First-principles data

SrMoNiP2 (I-4m2), neutral C_i, 25-atom supercell, referenced to the pure elements; HSE (remark: doubtful: it includes the strain energy of another functional's geometry); formation energy: 1.20 eV
SrSnS2F (P4/nmm), neutral V_Sn, 40-atom supercell, referenced to the pure elements; r²SCAN (remark: doubtful); formation energy: 2.49 eV
Ca3Au2Ga7 (C2/m), neutral Ca_i, 36-atom supercell, referenced to the pure elements; PET-OMat-S (machine-learned potential); formation energy: 1.31 eV
ordered Ta0.5Nb0.5W3 (P4/mmm), neutral V_Ta, 32-atom supercell, referenced to the pure elements; r2SCAN+rVV10; formation energy: 4.84 eV
Ga6PSb5 (Pm), neutral V_Sb (site 2 of 5), 24-atom supercell, referenced to the pure elements; r2SCAN+D3(BJ)-ATM; formation energy: 2.89 eV
Sc5Ga2N7 (C2/m), neutral N vacancy (site 4 of 4), 42-atom cell, from the pure elements; r2SCAN+rVV10; formation energy: 3.36 eV
TiW2MoAl12 (Pmm2), neutral V_W (site 2 of 2), 32-atom supercell, referenced to the pure elements; GGA-PBEsol; formation energy: 0.70 eV
TiSn3S6Se2 (P-3m1), neutral V_S (site 1 of 3), 36-atom supercell, referenced to the pure elements; rVV10; formation energy: 1.33 eV